First-principles data

According to HSE06@PBE, MgCdZn2O4 (space group Amm2) (+1.6% uniaxial strain along [010], other dimensions held) has a calculated lowest direct band-gap energy E_dir of 2.255 eV.
According to DFT-PBEsol, an ultrathin sheet of CrAsSe4 has an E_vac − EF of 5.46 eV.
According to DFT-PBEsol, HfZrN2 (space group P4/mmm) (+1% biaxial strain in the (001) plane) (remark: without LO-TO splitting) has a highest Γ-point phonon frequency of 520 1/cm.
At the DFT-PBEsol level, Ti2Li4SiGeO10 (space group P-4m2) (+2.4% biaxial strain in the (001) plane) shows a cell volume per atom of 10.5 Å^3/atom.
According to SevenNet-0+D3(BJ) (machine-learned potential), BiSbSeTe2 (space group P21/m) (+2.4% biaxial strain in the (010) plane) has an energy relative to the unstrained structure of 5.767 meV atom⁻¹ and a mean biaxial stress (tension positive) of 1.111 GPa.
At the MACE-MPA-0 (machine-learned potential) level, GaSc3Cu2O8 (space group R-3m) (+1.5% biaxial strain in the (11-20) plane) shows a cell volume per atom of 12.0 Å^3/atom.
According to DFT-PBEsol, NbZrPb2O6 (space group P4/mmm) (+1% uniaxial strain along [001]) has an average transverse strain of -0.234 %.
At the DFT (LDA) level, ScCuCl4 (space group P2/m) (remark: doubtful) shows a hole effective mass (harmonic mean over directions) of 2.021 m0.